DFT results

- Sr3CdO4 (space group Pm-3m): AFQMC on the volume (against r2SCAN) relative change in cell volume on going from DFT to auxiliary-field QMC -0.9 %